Computed values

Task: estimate the r2SCAN+rVV10 result for SnHgCs₂S₄ in No. 15.
Answer: particle elongation (Gibbs–Wulff construction) 1.02, ECS flatness 1.27, area fraction of the dominant facet family in the Wulff shape 21 %, area-averaged γ of the equilibrium crystal shape (ECS) 0.30 J/m2, E_f of a 5 nm nanoparticle -0.865 eV atom⁻¹ and sphericity of the equilibrium crystal shape 0.92

Task: estimate the r2SCAN meta-GGA result for Hf₅Lu₇K₆CsO₂₄ in No. 2.
Answer: particle elongation (Gibbs–Wulff construction) 1.13, ECS flatness 5.54, area fraction of the dominant facet family in the Wulff shape 75 %, area-averaged γ of the equilibrium crystal shape (ECS) 0.34 J/m2, E_f of a 5 nm nanoparticle -3.175 eV atom⁻¹ and sphericity of the equilibrium crystal shape 0.55

Task: estimate the r2SCAN meta-GGA result for Bi5Ga2O12 in C2/m.
Answer: particle elongation (Gibbs–Wulff construction) 1.06, ECS flatness 1.18, area fraction of the dominant facet family in the Wulff shape 37 %, area-averaged γ of the equilibrium crystal shape (ECS) 0.49 J/m2, E_f of a 5 nm nanoparticle -1.304 eV atom⁻¹ and sphericity of the equilibrium crystal shape 0.90

Task: estimate the r2SCAN meta-GGA result for Gd3InS6 in Pnnm.
Answer: particle elongation (Gibbs–Wulff construction) 1.05, ECS flatness 1.11, area fraction of the dominant facet family in the Wulff shape 29 %, area-averaged γ of the equilibrium crystal shape (ECS) 0.79 J/m2, E_f of a 5 nm nanoparticle -1.828 eV atom⁻¹ and sphericity of the equilibrium crystal shape 0.94

Task: estimate the r2SCAN meta-GGA result for X1-Gd₂SiO₅.
Answer: particle elongation (Gibbs–Wulff construction) 1.07, ECS flatness 1.16, area fraction of the dominant facet family in the Wulff shape 30 %, area-averaged γ of the equilibrium crystal shape (ECS) 0.95 J/m2, E_f of a 5 nm nanoparticle -3.464 eV atom⁻¹ and sphericity of the equilibrium crystal shape 0.87

Task: estimate the r2SCAN meta-GGA result for Nb₇Ba₈O₂₄ in No. 156 (remark: with most of the surface rearranged).
Answer: particle elongation (Gibbs–Wulff construction) 1, ECS flatness 1.71, area fraction of the dominant facet family in the Wulff shape 47 %, area-averaged γ of the equilibrium crystal shape (ECS) 0.76 J/m2, E_f of a 5 nm nanoparticle -3.044 eV atom⁻¹ and sphericity of the equilibrium crystal shape 0.84

Q: What does r2SCAN meta-GGA give for Ni₄ScThLa₂ in No. 6?
A: The particle elongation (Gibbs–Wulff construction) is 1.16, the ECS flatness is 1.06, the area fraction of the dominant facet family in the Wulff shape is 27 %, the area-averaged γ of the equilibrium crystal shape (ECS) is 1.06 J/m2, the E_f of a 5 nm nanoparticle is -0.176 eV atom⁻¹ and the sphericity of the equilibrium crystal shape is 0.91.

Q: What does r2SCAN meta-GGA give for Ti₅Sc₃N₈ in No. 166?
A: The particle elongation (Gibbs–Wulff construction) is 1, the ECS flatness is 1, the area fraction of the dominant facet family in the Wulff shape is 100 %, the area-averaged γ of the equilibrium crystal shape (ECS) is 1.42 J/m2, the E_f of a 5 nm nanoparticle is -1.894 eV atom⁻¹ and the sphericity of the equilibrium crystal shape is 0.81.

Q: What does r2SCAN+rVV10 give for Zn₃Ir₂Ni₈Sr₆NaSi₂ in No. 11?
A: The particle elongation (Gibbs–Wulff construction) is 1.06, the ECS flatness is 3.32, the area fraction of the dominant facet family in the Wulff shape is 65 %, the area-averaged γ of the equilibrium crystal shape (ECS) is 0.64 J/m2, the E_f of a 5 nm nanoparticle is -0.122 eV atom⁻¹ and the sphericity of the equilibrium crystal shape is 0.70.

Task: estimate the r2SCAN+rVV10 result for Zn₁₁PbS₁₂ in No. 5.
Answer: particle elongation (Gibbs–Wulff construction) 1.02

Q: What does r2SCAN+rVV10 give for Ta₃IrBa₃RbCsO₁₃ in No. 63?
A: The particle elongation (Gibbs–Wulff construction) is 1.02, the ECS flatness is 4.01, the area fraction of the dominant facet family in the Wulff shape is 69 %, the area-averaged γ of the equilibrium crystal shape (ECS) is 0.60 J/m2 and the E_f of a 5 nm nanoparticle is -2.753 eV atom⁻¹.

Q: What does r2SCAN+rVV10 give for Ir₈Sr₃NaKSi₈ in No. 65?
A: The particle elongation (Gibbs–Wulff construction) is 1, the ECS flatness is 7.4, the area fraction of the dominant facet family in the Wulff shape is 79 %, the area-averaged γ of the equilibrium crystal shape (ECS) is 0.51 J/m2, the E_f of a 5 nm nanoparticle is -0.668 eV atom⁻¹ and the sphericity of the equilibrium crystal shape is 0.52.

Task: estimate the r2SCAN meta-GGA result for MgTi2N3 in C2/m.
Answer: particle elongation (Gibbs–Wulff construction) 1.02, ECS flatness 1, area-averaged γ of the equilibrium crystal shape (ECS) 1.29 J/m2, E_f of a 5 nm nanoparticle -1.586 eV atom⁻¹ and sphericity of the equilibrium crystal shape 0.81

Q: What does r2SCAN+rVV10 give for Hf₉Bi₆Te₁₆ in No. 143?
A: The particle elongation (Gibbs–Wulff construction) is 1, the ECS flatness is 2.51, the area fraction of the dominant facet family in the Wulff shape is 49 %, the area-averaged γ of the equilibrium crystal shape (ECS) is 0.32 J/m2, the E_f of a 5 nm nanoparticle is -0.623 eV atom⁻¹ and the sphericity of the equilibrium crystal shape is 0.79.

Task: estimate the r2SCAN meta-GGA result for Pb₁₂O₁₇ in No. 2.
Answer: particle elongation (Gibbs–Wulff construction) 1.02, ECS flatness 1.1, area fraction of the dominant facet family in the Wulff shape 30 %, area-averaged γ of the equilibrium crystal shape (ECS) 0.46 J/m2, E_f of a 5 nm nanoparticle -1.038 eV atom⁻¹ and sphericity of the equilibrium crystal shape 0.88

Q: What does r2SCAN meta-GGA give for TaHf₅N₆ in No. 12?
A: The particle elongation (Gibbs–Wulff construction) is 1.01, the ECS flatness is 1, the area-averaged γ of the equilibrium crystal shape (ECS) is 1.57 J/m2 and the E_f of a 5 nm nanoparticle is -1.571 eV atom⁻¹.

Task: estimate the r2SCAN meta-GGA result for ScIrO4 in P21/c.
Answer: particle elongation (Gibbs–Wulff construction) 1.14, ECS flatness 1.14, area fraction of the dominant facet family in the Wulff shape 22 %, area-averaged γ of the equilibrium crystal shape (ECS) 1.40 J/m2, E_f of a 5 nm nanoparticle -1.929 eV atom⁻¹ and sphericity of the equilibrium crystal shape 0.92

Task: estimate the r2SCAN meta-GGA result for Ni8Zn3GeSi12 in I-4m2.
Answer: particle elongation (Gibbs–Wulff construction) 1.01, ECS flatness 1, area fraction of the dominant facet family in the Wulff shape 58 %, area-averaged γ of the equilibrium crystal shape (ECS) 1.43 J/m2, E_f of a 5 nm nanoparticle -0.186 eV atom⁻¹ and sphericity of the equilibrium crystal shape 0.93

Q: What does r2SCAN meta-GGA give for Zr₆In₄C₃H₂ in No. 156?
A: The particle elongation (Gibbs–Wulff construction) is 1, the ECS flatness is 6.86, the area fraction of the dominant facet family in the Wulff shape is 78 %, the area-averaged γ of the equilibrium crystal shape (ECS) is 0.46 J/m2, the E_f of a 5 nm nanoparticle is -0.605 eV atom⁻¹ and the sphericity of the equilibrium crystal shape is 0.53.

Task: estimate the r2SCAN+rVV10 result for Th13O14Te12 in P-3m1.
Answer: particle elongation (Gibbs–Wulff construction) 1 and area fraction of the dominant facet family in the Wulff shape 63 %

Q: What does r2SCAN+rVV10 give for Bi₂Sr₃BaO in No. 107?
A: The particle elongation (Gibbs–Wulff construction) is 1 and the area-averaged γ of the equilibrium crystal shape (ECS) is 0.64 J/m2.

Q: What does r2SCAN meta-GGA give for Na2ThOs4Si2P2 in P4/nmm?
A: The particle elongation (Gibbs–Wulff construction) is 1, the ECS flatness is 4.75, the area fraction of the dominant facet family in the Wulff shape is 71 %, the area-averaged γ of the equilibrium crystal shape (ECS) is 0.72 J/m2, the E_f of a 5 nm nanoparticle is -0.448 eV atom⁻¹ and the sphericity of the equilibrium crystal shape is 0.63.

Q: What does r2SCAN+rVV10 give for Hf₂KSe₄ in No. 62?
A: The particle elongation (Gibbs–Wulff construction) is 1.25, the ECS flatness is 1.1, the area fraction of the dominant facet family in the Wulff shape is 32 %, the area-averaged γ of the equilibrium crystal shape (ECS) is 0.59 J/m2, the E_f of a 5 nm nanoparticle is -1.412 eV atom⁻¹ and the sphericity of the equilibrium crystal shape is 0.91.

Task: estimate the r2SCAN+rVV10 result for RbAsS₆ in No. 11.
Answer: particle elongation (Gibbs–Wulff construction) 1.06, ECS flatness 1.16, area fraction of the dominant facet family in the Wulff shape 27 %, area-averaged γ of the equilibrium crystal shape (ECS) 0.17 J/m2, E_f of a 5 nm nanoparticle -0.328 eV atom⁻¹ and sphericity of the equilibrium crystal shape 0.92

Q: What does r2SCAN meta-GGA give for GeSi7O16 in P3121 (remark: with most of the surface rearranged)?
A: The particle elongation (Gibbs–Wulff construction) is 1, the ECS flatness is 1.11, the area fraction of the dominant facet family in the Wulff shape is 99 %, the area-averaged γ of the equilibrium crystal shape (ECS) is 1.32 J/m2, the E_f of a 5 nm nanoparticle is -2.703 eV atom⁻¹ and the sphericity of the equilibrium crystal shape is 0.81.

Q: What does r2SCAN meta-GGA give for Al₇KSi₂F₃₀ in No. 147 (remark: with most of the surface rearranged)?
A: The particle elongation (Gibbs–Wulff construction) is 1, the ECS flatness is 1.68, the area fraction of the dominant facet family in the Wulff shape is 45 %, the area-averaged γ of the equilibrium crystal shape (ECS) is 0.62 J/m2, the E_f of a 5 nm nanoparticle is -3.644 eV atom⁻¹ and the sphericity of the equilibrium crystal shape is 0.84.

Task: estimate the r2SCAN meta-GGA result for Sn₂Hf₁₁N₁₀ in No. 164.
Answer: particle elongation (Gibbs–Wulff construction) 1, ECS flatness 4.9, area fraction of the dominant facet family in the Wulff shape 73 %, area-averaged γ of the equilibrium crystal shape (ECS) 0.70 J/m2, E_f of a 5 nm nanoparticle -1.553 eV atom⁻¹ and sphericity of the equilibrium crystal shape 0.60

Task: estimate the r2SCAN meta-GGA result for Ca₅Ge₃H in No. 140.
Answer: particle elongation (Gibbs–Wulff construction) 1, ECS flatness 1.02, area fraction of the dominant facet family in the Wulff shape 54 %, area-averaged γ of the equilibrium crystal shape (ECS) 0.77 J/m2, E_f of a 5 nm nanoparticle -0.592 eV atom⁻¹ and sphericity of the equilibrium crystal shape 0.93

Task: estimate the r2SCAN+rVV10 result for AlIn₃P₄ in No. 215.
Answer: particle elongation (Gibbs–Wulff construction) 1, ECS flatness 1, area fraction of the dominant facet family in the Wulff shape 97 %, area-averaged γ of the equilibrium crystal shape (ECS) 0.92 J/m2, E_f of a 5 nm nanoparticle -0.256 eV atom⁻¹ and sphericity of the equilibrium crystal shape 0.91

Task: estimate the r2SCAN+D4 result for BiSb4Te2 in P-3m1.
Answer: particle elongation (Gibbs–Wulff construction) 1, ECS flatness 3.51, area fraction of the dominant facet family in the Wulff shape 65 %, area-averaged γ of the equilibrium crystal shape (ECS) 0.25 J/m2, E_f of a 5 nm nanoparticle -0.018 eV atom⁻¹ and sphericity of the equilibrium crystal shape 0.68

Q: What does r2SCAN meta-GGA give for V₆O₁₁F in No. 38?
A: The particle elongation (Gibbs–Wulff construction) is 1.59, the ECS flatness is 1.15, the area fraction of the dominant facet family in the Wulff shape is 30 %, the area-averaged γ of the equilibrium crystal shape (ECS) is 0.86 J/m2, the E_f of a 5 nm nanoparticle is -2.636 eV atom⁻¹ and the sphericity of the equilibrium crystal shape is 0.89.

Q: What does r2SCAN meta-GGA give for WTi₁₉Li₉Na₂B₄₈ in No. 160?
A: The particle elongation (Gibbs–Wulff construction) is 1, the ECS flatness is 11.65, the area fraction of the dominant facet family in the Wulff shape is 85 %, the area-averaged γ of the equilibrium crystal shape (ECS) is 0.59 J/m2 and the sphericity of the equilibrium crystal shape is 0.40.